DFT results

Formula & Space group & Case & Theory & Remark & Result & expt. \\
\hline
LuIn$_5$C$_3$At$_6$ & P31m, trigonal & - & r2SCAN+D3(BJ) & - & mean atomic volume 26.4 Å³/atom & - \\
zinc-blende AlSb & - & - & r2SCAN+D4 & - & relative permittivity ε$_r$ (electronic contribution, averaged over directions) 10.22; zero-frequency electronic refractive index (directional average) 3.197; n$_e$ − n$_o$ 0.000 & electronic permittivity = 10.3 (286 K), refractive index = 3.4 (approximate) \\
MnB$_2$ (manganese boride) & P6/mmm, hexagonal & $\mathrm{Ga_{Mn}}$ defect, 1 out of 8 & hybrid DFT (HSE06) & not the ground state & near-Fermi-level density of states (DOS, window half-width ≈ 0.4 eV) 0.255 states/eV per atom; spin polarisation of the electronic states near the Fermi level 36.86 %; net spin magnetisation per cell 22.39 μB; maximum atom-resolved spin moment 3.413 μB & - \\
Ti-Rh-In compound Ti$_3$Rh$_2$In$_3$ & P$\bar{6}$2m, hexagonal & $\mathrm{Ta_{Ti}}$ defect, 1 out of 9 & DFT (r2SCAN) & - & unit cell dimension a 7.285 angstrom; cell length c 3.075 angstrom; mean dopant-site bond length (CN = 12) 2.923 angstrom; volume change per atom 0.401 % & - \\
Nb$_2$CoSi$_2$ (niobium cobalt silicide) & C2/m, monoclinic & (100) surface, 8.4 Å slab & vdW-DF3-opt1 & - & near-Fermi-level density of states (DOS, window half-width ≈ 0.2 eV) 0.675 states/eV per atom & - \\
Ag-Al compound Ag$_4$Al$_5$ & I4/mmm, tetragonal & - & EAM (force field) & without LO-TO splitting & ω$_{max}$(Γ) 254 cm⁻¹ & - \\
TaNb2WCo8 & P3m1 & Hf substituting for Nb (next to 12 Co, 1 Nb and 3 W), 1 in 6 & BEEF-vdW & doubtful: it includes the strain energy of another functional's geometry & ΔE$_{sub}$ -0.45 eV & - \\
Bi$_5$SbTe$_9$ & P3m1, trigonal & $\mathrm{Zr_{Bi}}$ defect (site 4 of 5), 1 out of 15 & rVV10 & doubtful & net spin magnetisation per cell 0.170 μB; maximum atom-resolved spin moment 0.049 μB & - \\
Cs$_2$PbF$_2$Cl$_2$(100) surface & I4/mmm, tetragonal & 7.3 Å slab & DFT (PBEsol) & - & E$_{vac}$ − E$_{VBM}$ 5.12 eV & - \\
Hf$_4$Zr$_3$C$_7$ (hafnium zirconium carbide) & Cm, monoclinic & $\mathrm{N_{C}}$ defect (site 4 of 7), 1 out of 21 & hybrid DFT (HSE06) & - & near-Fermi-level density of states (DOS, window half-width ≈ 0.4 eV) 0.104 states/eV per atom & - \\
Co$_2$WSi$_2$ (cobalt tungsten silicide) & I4/mmm, tetragonal & (100) surface, 3.5 Å slab & PBEsol+SOC & - & net spin moment 0.39 μB per atom & - \\
MgCd$_2$S$_2$Te(11$\bar{2}$0) surface & P3m1, trigonal & 4.2 Å slab & PBEsol+D3 & - & E$_{vac}$ − E$_{VBM}$ 5.92 eV & - \\